DFT results

With MACE-MPA-0 (machine-learned potential), we obtain for monoclinic Ru2BaO8 in C2/m a lowest zone-centre optic mode frequency (negative when imaginary) of -29.18 cm^-1. Calculations on orthorhombic ZnSnO3 (zinc metastannate) in Pnc2 with PBEsol yield a lowest zone-centre optic mode frequency (negative when imaginary) of 95.98 cm^-1. With PET-OMat-S (machine-learned potential), we obtain for SrLaZn2Si2 in P-3m1 a lowest zone-centre optic mode frequency (negative when imaginary) of 90.82 cm^-1. With PBEsol, we obtain for MgHg3SeTe3 in R3m a lowest zone-centre optic mode frequency (negative when imaginary) of 16.50 cm^-1. Calculations on hexagonal ZnPt2Sc in P63/mmc with PBEsol yield a lowest zone-centre optic mode frequency (negative when imaginary) of 54.32 cm^-1. Calculations on rhombohedral Co2Fe2Mn3 in R-3m with PBEsol yield a lowest zone-centre optic mode frequency (negative when imaginary) of 88.06 cm^-1. Calculations on SrAg2Al2 in P4/nmm with PET-OMat-S (machine-learned potential) yield a lowest zone-centre optic mode frequency (negative when imaginary) of 51.14 cm^-1. Calculations on Mg2MnPd3 in P-3m1 with PBEsol (remark: not the ground state) yield a lowest zone-centre optic mode frequency (negative when imaginary) of 63.15 cm^-1. Calculations on hexagonal CoIrRu2 in P-6m2 with PBEsol yield a lowest zone-centre optic mode frequency (negative when imaginary) of 61.81 cm^-1. With Stillinger-Weber (force field), we obtain for orthorhombic HgCd4SeTe4 in Imm2 a lowest zone-centre optic mode frequency (negative when imaginary) of 42.72 cm^-1. With PBEsol, we obtain for hexagonal Al3PdRh2Hf3 in P-62m a lowest zone-centre optic mode frequency (negative when imaginary) of 100.0 cm^-1. With MACE-MPA-0 (machine-learned potential), we obtain for ScPtSn in P63mc a lowest zone-centre optic mode frequency (negative when imaginary) of 61.74 cm^-1.